Calculated properties

PBEsol predicts that TiAl2PbO6 (space group #123) (remark: doubtful) has a mh* (harmonic average over directions) of 2.164 m_0.

MS2 gives Al3PAs2 (space group #156) a mh* (harmonic average over directions) of 0.320 m_0.

PBE predicts that ordered SrHf0.5Ti0.5O3 (space group #123) (remark: doubtful) has a mh* (harmonic average over directions) of 1.395 m_0.

PBEsol predicts that GeO2 (space group C2221) (remark: doubtful) has a mh* (harmonic average over directions) of 4.149 m_0.

PBEsol predicts that Al2InScO6 (space group #164) (at 6 gigapascals) has a mh* (harmonic average over directions) of 1.545 m_0.

PBE gives ordered Al0.5In0.5N (space group #8) a mh* (harmonic average over directions) of 0.369 m_0.

PBE predicts that PbZrSr2O6 (space group #12) (with the lattice vectors of Sr2ZrSnO6) (remark: doubtful) has a mh* (harmonic average over directions) of 0.940 m_0.

LDA gives Ga5AlP5As (space group Cm) (-1% biaxial strain in the (001) plane) a mh* (harmonic average over directions) of 0.227 m_0, an E(ε) − E(0) of 2.179 meV/atom and a mean in-plane stress (negative in compression) of -1.655 GPa.

r2SCAN+rVV10 gives Zr5MgBa4O15 (space group #65) (remark: doubtful) a mh* (harmonic average over directions) of 1.932 m_0.

r2SCAN+D4 predicts that ordered In0.6Al0.4P (space group #119) has a mh* (harmonic average over directions) of 0.277 m_0.

PBEsol gives ordered Zr0.6Ti0.4O2 (space group #12) a mh* (harmonic average over directions) of 0.951 m_0.

LDA gives Sn2HfSiO8 (space group #35) (uniaxial strain ∥ [010]: -1.5%) a mh* (harmonic average over directions) of 1.661 m_0.

PBE+D4 gives a sheet of AlPN2 (+1.6% biaxial strain in its plane) (remark: doubtful) a mh* (harmonic average over directions) of 1.438 m_0.

PBE predicts that ordered Hf0.5Zr0.5SiN2O (space group #1) has a mh* (harmonic average over directions) of 1.421 m_0.

rev-vdW-DF2 gives ordered MoSe0.5Te1.5 (space group #156) a mh* (harmonic average over directions) of 1.767 m_0.

PBE predicts that ordered Cd0.2Zn0.8S (space group #156) (-1% equibiaxial strain in (0001)) has a mh* (harmonic average over directions) of 0.640 m_0.

PBE gives MoCrMg2O8 (space group #119) (remark: doubtful) a mh* (harmonic average over directions) of 6.144 m_0.

PBEsol predicts that ordered Sn0.5Si0.5O2 (space group #5) (-2.4% equibiaxial strain in (010)) (remark: doubtful) has a mh* (harmonic average over directions) of 2.284 m_0.

PBE predicts that GaScYN3 (space group #44) has a mh* (harmonic average over directions) of 0.571 m_0.

PBE+D3(BJ) gives a free-standing 2D crystal of AlInCdSe4 (with the lattice vectors of CdInAlS4) a mh* (harmonic average over directions) of 0.445 m_0.

PBE predicts that AlF3 (space group Pm-3m) (remark: doubtful) has a mh* (harmonic average over directions) of 2.321 m_0.

PBE gives ScLiAs2O7 (space group #5) a mh* (harmonic average over directions) of 3.443 m_0.

r2SCAN predicts that rosiaite (PbSb2O6) ((10-10)-plane biaxial strain: +2.4%, cell clamped out of plane) has a mh* (harmonic average over directions) of 0.706 m_0, an E(ε) − E(0) of 11.62 meV/atom and a mean in-plane stress (negative in compression) of 4.997 GPa.

LAK gives K3NaCr2O8 (space group P-3m1) (remark: doubtful) a mh* (harmonic average over directions) of 3.339 m_0.

PBEsol gives CdMg3S2Se2 (space group P3m1) a mh* (harmonic average over directions) of 0.442 m_0.

LDA predicts that ordered Ge0.75Si0.25O2 (space group #10) (-1% equibiaxial strain in (100)) has a mh* (harmonic average over directions) of 1.275 m_0.

PBE gives MgSnO2 (space group P4/nmm) a mh* (harmonic average over directions) of 1.033 m_0.

r2SCAN gives GeSiAs2O (space group #9) (-3.6% equibiaxial strain in (100)) a mh* (harmonic average over directions) of 0.430 m_0.

LDA predicts that ordered Ga0.5Al0.5P (space group #160) has a mh* (harmonic average over directions) of 0.256 m_0.

PBE gives cubic Cs3Sb (at 1 gigapascals) a mh* (harmonic average over directions) of 0.590 m_0.

PBEsol predicts that Na3LiS4 (space group P-3m1) (-2.4% biaxial strain in the (0001) plane) has a mh* (harmonic average over directions) of 1.455 m_0, an E(ε) − E(0) of 6.604 meV/atom and a mean in-plane stress (negative in compression) of -2.204 GPa.

PBEsol predicts that Ba2SrTi3O9 (space group Cmmm) (at 20 GPa) (remark: doubtful) has a mh* (harmonic average over directions) of 1.072 m_0.